LDA predicts that monoclinic Hg₄Se₃Te (space group #8) (remark: doubtful) has a lattice parameter along the a axis of 16.16 Å.
r²SCAN+D3(BJ) predicts that NbMoReWS8 (space group Pmm2) has a lattice parameter along the a axis of 3.237 Å, a b lattice parameter of 11.96 Å, a c lattice constant of 5.548 Å, a crystallographic density D_x of 6.303 g/cm^3, a mean nearest-neighbour distance of 2.402 Å and a d_min(W–first shell) of 2.412 Å.